Task: estimate the DFT-r2SCAN result for Nb$_{4}$Mo$_{2}$C$_{3}$As$_{3}$ [C2/c].
Answer: V$_{zz}$(Mo) -0.81 ×10²¹ V/m², quadrupole asymmetry parameter for molybdenum 0.27, magnitude of the Mo quadrupole coupling constant 0.431 MHz and highest-frequency Mo NQR line 0.128 MHz

Q: What does r²SCAN+rVV10 give for La4AlSbN [Cmcm]?
A: The V$_{zz}$(Al) is -0.17 ×10²¹ V/m², the quadrupole asymmetry parameter for aluminum is 0.24, the magnitude of the Al quadrupole coupling constant is 0.598 MHz, the highest-frequency Al NQR line is 0.178 MHz, the V$_{zz}$(Sb) is -8.04 ×10²¹ V/m² and the quadrupole asymmetry parameter for antimony is 0.37.